First-principles data

1. TiW2NbSe8 (P-6m2), indium incorporated on the tungsten sublattice (InW), 25% In substitution: rVV10 electronic density of states near the Fermi level (within about 0.4 eV) 0.447 states/eV per atom
2. Cs2MgCl4 (I4/mmm): HSE06 cell parameter a 5.125 Å, unit-cell parameter c 17.00 Å, mass density 3.212 g/cm3, mean nearest-neighbour distance 2.812 Å, separation of the closest pair of atoms 2.490 Å
3. HfTaC2 (R-3m), neutral interstitial hydrogen (H_i), 28-atom supercell, referenced to the pure elements: MACE-MPA-0 (machine-learned potential) E_form 1.2 eV
4. Co5Ni2 (C2/m), (001) facet, 10.8 Å slab: vdW-DF2 net magnetic moment μ 1.4 μB/atom
5. SrAg2In5, thin film exposing the (010) face, ~12 Å thick, indexed on the ordered crystal's axes: N12 WF 3.7 eV
6. EuHgSnS4 (Ama2), neutral missing europium atom (VEu), calculated in a cell of 28 atoms: PBEsol electronic density of states near the Fermi level (within about 0.4 eV) 1.083 states/eV per atom, degree of spin polarisation around EF 81.20 %, net spin magnetization integrated over the cell 19.12 Bohr magnetons, largest on-site spin moment 6.575 Bohr magnetons
7. LaPrNi4In2 (C2/m): PBEsol average distance from Pr to its 13 nearest neighbors 3.102 Å, average distance from La to its 13 nearest neighbors 3.123 Å
8. InNiGe (F-43m), neutral missing indium atom (VIn), 24-atom supercell, referenced to the pure elements: HSE06 (remark: doubtful: it includes the strain energy of another functional's geometry) E_form 2.0 eV
9. Pt2Ni12Ge7 (P-6), gallium incorporated on the germanium sublattice (GaGe) (site 1 of 3), 1 out of 14: PBEsol electronic density of states near the Fermi level (within about 0.4 eV) 0.572 states/eV per atom
10. TiTaRu6 (P4/mmm), neutral missing ruthenium atom (VRu) (next to 8 Ru, 2 Ta and 2 Ti), calculated in a cell of 32 atoms: PBEsol electronic density of states near the Fermi level (within about 0.4 eV) 1.127 states/eV per atom
11. ZrTiN2 (P4mm), neutral zirconium antisite on the titanium site (ZrTi) (site 3 of 3), 48-atom supercell, referenced to the pure elements: PBEsol E_form -0.2 eV
12. CaY3Al8 (R3m), nickel incorporated on the aluminum sublattice (NiAl) (site 3 of 4), 1 out of 32: LDA electronic density of states near the Fermi level (within about 0.4 eV) 0.577 states/eV per atom
13. Ti4AlN3 (P63/mmc), Fe substituting for Ti (6-fold site), 4.17% Fe: r2SCAN (remark: doubtful: the moment doesn't fit the electron count, so bands are partly filled on this k-mesh) net spin magnetization integrated over the cell 4.4 Bohr magnetons, largest on-site spin moment 3.420 Bohr magnetons
14. Co2Cu5 (I4/mmm): PBEsol electronic density of states near the Fermi level (within about 0.2 eV) 0.608 states/eV per atom, degree of spin polarisation around EF -46.28 %, polycrystalline shear modulus in the Voigt-Reuss-Hill approximation 73.54 GPa, VRH Young's modulus 194.4 GPa, c11 308.9 GPa, c12 79.04 GPa
15. PdNiF6 (R-3), (11-20) facet, 4.9 Å slab: r2SCAN electron affinity (EA) 7.5 eV
16. Ir6Zn5Ge (Cmmm): PET-MAD-S 1.6 (machine-learned potential) lowest zone-center optical phonon frequency (negative if imaginary) 49.33 cm-1
17. Ni3GeSi2 (P21/m), (100) facet, 11.4 Å slab: OFR2 (remark: doubtful: it includes the strain energy of another functional's geometry) surface formation energy 1.6 J m-2
18. rock-salt strontium polonide, (001) facet, 16.9 Å slab: HISS+SOC valence band maximum below the vacuum level 4.2 eV
19. Mg2IrAl3 (R-3m), manganese incorporated on the iridium sublattice (MnIr), 1 out of 8: PBEsol ΔE_sub 1.5 eV
20. Hf3Au5 (P4/mmm), (110) facet, 12.4 Å slab: TM (remark: doubtful: it includes the strain energy of another functional's geometry) surface formation energy 1.7 J m-2
21. In3AlN4 (Pmm2), neutral missing nitrogen atom (VN) (next to 4 In), 32-atom supercell, referenced to the pure elements: r2SCAN+D3(BJ) E_form 1.9 eV
22. La4PtZn3 (P4/mmm), neutral La-on-Zn antisite (14-fold site), 32-atom cell: r2SCAN+rVV10 electronic density of states near the Fermi level (within about 0.4 eV) 0.840 states/eV per atom
23. Zr5Ge3 (P63/mcm), manganese incorporated on the zirconium sublattice (MnZr) (8-fold site), 1 out of 20: PBEsol electronic density of states near the Fermi level (within about 0.4 eV) 0.589 states/eV per atom, degree of spin polarisation around EF 5.08 %, net spin magnetization integrated over the cell 2.354 Bohr magnetons, largest on-site spin moment 2.519 Bohr magnetons
24. La2PdIn2 (C2/m), (110) facet, 11.2 Å slab: HSE06 electronic density of states near the Fermi level (within about 0.2 eV) 0.601 states/eV per atom
25. YScRhNi (F-43m), neutral Sc-on-Rh antisite, 32-atom cell, from the pure elements: MACE-MPA-0 (machine-learned potential) E_form 2.8 eV
26. SrCaAuAg, thin film exposing the (110) face, t ≈ 8 Å, outermost Ag atoms replaced with Zn: r2SCAN electronic density of states near the Fermi level (within about 0.2 eV) 0.836 states/eV per atom
27. post-titanite CaGe2O5, iron incorporated on the germanium sublattice (FeGe) (6-fold site), 1 out of 8: PBEsol+SOC net spin magnetization integrated over the cell 2.001 Bohr magnetons, largest on-site spin moment 1.698 Bohr magnetons, maximum absolute local orbital moment 0.057 Bohr magnetons
28. Mg2CdHgSe4 (Cm): PET-OMat-S (machine-learned potential) polycrystalline shear modulus in the Voigt-Reuss-Hill approximation 15.30 GPa, VRH Young's modulus 41.12 GPa, Poisson's ratio from the Hill-averaged bulk and shear moduli 0.344, isotropic aggregate VP 3.611 km s⁻¹, transverse wave speed cT in a polycrystalline solid 1.763 km s⁻¹, θD from elastic constants 192.9 K
29. Rh3Co4 (R-3m), (11-20) facet, 6.5 Å slab: PBEsol (remark: doubtful) degree of spin polarisation around EF -24.01 %
30. KTlTe5 (Cm): PBEsol electronic density of states near the Fermi level (within about 0.4 eV) 0.206 states/eV per atom
31. ZrS2 (zirconium disulfide) (P21/m): HISS calculated band gap Eg 2.2 eV; vs lab value: ZrS2 (P-3m1): band gap 1.68 eV (n-type)
32. Ba3Zn4Si4 (C2/m): r2SCAN+D3(BJ)-ATM electronic density of states near the Fermi level (within about 0.4 eV) 0.288 states/eV per atom